formula & symmetry & system & method & remark & result \\
\hline
amorphous In-Ga-Zn oxide (In:Ga:Zn = 1:1:2) & - & O atom (neighbours Zn at 1.92 Å (which has 4 O), In at 2.13 Å (5 O), Ga at 2.16 Å (4 O), In at 2.21 Å (6 O); 2.45 Å from the defect) at an O vacancy (charge 0; the missing O was bonded to 2 Ga and 1 Zn; nearest metals Ga at 1.6 Å, Ga at 1.6 Å, Zn at 2.4 Å, Zn at 3.2 Å and Zn at 3.6 Å) & r2SCAN meta-GGA & such values missed their lab check; a learned potential made the glass & NQCC C_Q for ¹⁷O -2.73 MHz; asymmetry η$_Q$ of the quadrupole coupling tensor 0.32 \\
reaction Ru(C6H6)(chd)* + O* → Ru(cyclo[CCHCHCHCHCH])(chd)* + OH* on Ru(0001) precovered with 5.0 O per nm² & - & 1.59 nm² cell, chd: 1,3-cyclohexadiene & r²SCAN+rVV10//rev-vdW-DF2 & the same calculation in rev-vdW-DF2 missed its lab check on clean surfaces' barriers; the barrier may be too high, as the path starts above the reactants' lowest state; a lower path, on which other bonds change too, may exist & activation energy relative to the separately adsorbed reactants 1.88 eV \\
monoclinic ZnGaInO$_4$ & P2/m & In vacancy, Ga and Zn ordered in rows, charge 0, spin 1/2, on the In site with 6 O at a mean 2.19 Å, about C1 symmetry, nucleus: In with 6 O at 2.08 to 2.41 Å, 2.41 Å from the atom with the most spin & DD-PBE0 on HSE06 geometries & the state is in doubt & C$_Q$(¹¹⁵In) 233 MHz; site spin magnetisation (Voronoi-cell integration) -0.001 electrons \\
TiSi2 & Fddd & randomly placed interstitial N atoms, 2.9 per 100 lattice sites & r²SCAN on PBEsol geometries & - & approximate percentage of the projected density of states at E$_F$ on Ti atoms 81 %; approximate percentage of the projected density of states at E$_F$ on Si atoms 18 %; approximate percentage of the projected density of states at E$_F$ on N atoms 1 % \\
interstitial O at the tetragonal MoSi$_2$(110)/N-terminated TiN(111) interface & - & interfacial solute density of one atom per 0.71 nm², 4:9 surface cells in coincidence at 0.1°, TiN side strained by 0.9% and 0.6% & r2SCAN meta-GGA & not checked against measurements; an idealized interface, with no sites tried inside the TiN & segregation energy of the most favorable segregation site, with respect to an interstitial site in bulk MoSi$_2$ (negative for binding) -3.62 eV \\
aqueous-phase Ge–Cl scission of Ge(OH)$_3$-Cl by the OH⁻ ion & - & 3 extra explicit H2O, [etchant] = 1 M, associative pathway & PBE0-D3(BJ)/SMD//B3LYP-D4 & this method missed its lab check; in ωB97M-V/SMD it lies below a neighboring minimum, so is no barrier from that side & first transition-state free energy referenced to the reactants at infinite separation (germanium–oxygen bond formation, 25 °C) 9.0 kJ/mol; relative free energy of the second transition structure (H transfer) at 25 °C, with the sum of the isolated reactants set to zero 11.3 kJ/mol; G$_{rel}$ of TS3 (breaking Ge···Cl bond, 2 H transfers, zero at separated reactants, 25 °C) 6.1 kJ/mol \\
Nb_W in free-standing monolayer 2H-WTe$_2$ & - & - & r²SCAN+rVV10 + SOC & depends on the cell's size; a carrier spreads over the cell; such values missed their lab check & acceptor ionization energy (0/-) 0.31 eV; charge-state transition level (0/-) under the CBM 0.55 eV; (0/-1) transition level referenced to vacuum -4.28 eV \\
diamond cubic Si & Fd-3m & In on Si's site next to Zn on Si's site, charge 0, spin 1/2, about Cs symmetry & r²SCAN on HSE06 geometries & the cell is far too small for this state & net spin magnetization summed over all In sites 0.02 electrons; net spin magnetization summed over all Si sites 0.92 electrons; net spin magnetization summed over all Zn sites 0.06 electrons \\